DFT results

## clean Si(001)-2×1, band of the wag of SiH2 bonded to Ge and Si (mixed with the twist of SiH2 bonded to Ge and Si; one mode per cell) at the reacting site after the step Si2H6(g) → Si2H5* + H* (at the two atoms of one dimer (bare Si and bare Ge)), 2.4 nm² cell
rev-vdW-DF2 results
remark: the product may have lower forms
harmonic frequency: 617 cm^-1

## α-quartz SiO$_{2}$, C$_{Si}$-C$_{Si}$ associate, charge +1, C1 symmetry, local vibrational mode: the 4th highest of 5
DFT (r2SCAN) results
remark: its lab check passed, but had no case like this; may lie within the host's longitudinal optical band
harmonic vibrational frequency: 1290 cm^-1
wavenumber ν̃ in the harmonic approximation with both defect C atoms labelled with C-13 instead of C-12: 1269 cm^-1
harmonic vibrational frequency with ¹⁸O substituted for ¹⁶O at an O site 1.33 Å from the defect C atom: 1279 cm^-1

## 4H-SiC [P63mc], interstitial C next to interstitial H, 4H polytype, charge 0, Cs symmetry, local vibrational mode: the highest of 7, mainly a stretch of C-H
HSE06 at r2SCAN's lattice results
harmonic vibrational frequency: 2939 cm^-1

## β-Si$_{3}$N$_{4}$(0001) with 6.0 NH$_{2}$/nm² and 6.0 NH/nm², band of the antisymmetric N-H stretch of weakly hydrogen-bonded NH2 bonded to Si (4 modes per cell) at the reacting site after the step N-H* + MoF6 → N-MoF5* + HF, in-plane cell area of 1.5 nm²
r2SCAN+rVV10 results
remark: such values missed their lab check in r2SCAN+rVV10; the product may have lower forms
intensity-weighted mean harmonic frequency: 3612 cm^-1
harmonic wavenumber ν̃ of the deuterated analogue (D instead of H): 2662 cm^-1

## wurtzite GaN [P63mc], B on Ga's site next to F on N's site, charge +2, Cs symmetry, local vibrational mode: the 9th highest of 9, in a phonon gap
DFT (r2SCAN) results
remark: its lab check passed, but had no case like this
harmonic vibrational frequency: 413 cm^-1
harmonic LVM frequency for ¹⁰B instead of ¹¹B at the defect B site: 416 cm^-1

## monoclinic HfO$_{2}$, H$_{i}$-F$_{O}$ associate, charge 0, at a 3-fold site of O, C1 symmetry, local vibrational mode: the 3rd highest of 3
HSE06 at r2SCAN's lattice results
harmonic vibrational frequency: 1002 cm^-1

## hydroxylated (-111) surface of monoclinic ZrO$_{2}$ with 4.5 bridging OH groups per nm², band of the O-H stretch of OH bonded to Hf and Zr (one mode per cell) at the reacting site after the step O-H* + HfCl4 → O-HfCl3* + HCl, in-plane cell area of 1.3 nm²
rev-vdW-DF2 results
remark: such values missed their lab check in r2SCAN+rVV10; the product may have lower forms
harmonic frequency: 3663 cm^-1

## hydroxylated α-Al$_{2}$O$_{3}$(0001) slab bearing 15.3 bridging OH per square nanometer of surface, band of the Mo-F stretch of F bonded to Mo (mixed with the bend of OH bonded to two Al; the higher in wavenumber of 2 such; one mode per cell) at the reacting site after the step O-H* + MoF6 → O-MoF5* + HF, in-plane cell area of 1.4 nm²
DFT (PBEsol) results
remark: such values missed their lab check in r2SCAN+rVV10; the product may have lower forms
harmonic frequency: 662 cm^-1

## (110)-oriented germanium with hydrogen surface termination outside the reaction site, band of the Ge-H stretch of GeH bonded to three Ge (3 modes per cell) at the reacting site after the step H2S(g) → SH* + H* (at two bonded surface atoms (bare Ge and bare Ge)), in-plane cell area of 1.4 nm²
r2SCAN+rVV10 results
remark: the product may have lower forms
intensity-weighted mean harmonic frequency: 2055 cm^-1
band position with Morse anharmonic correction: 1974 cm^-1
harmonic wavenumber ν̃ of the deuterated analogue (D instead of H): 1463 cm^-1